Calculations on gaseous NbH2 (name: niobium dihydride) with ωB97M-V//ωB97X-D3(BJ) yield a Nb 4d character of the excess-electron orbital in the relaxed anion of 98 % and an RMS orbital radius of the additional electron in the relaxed negative ion of 1.4 Å.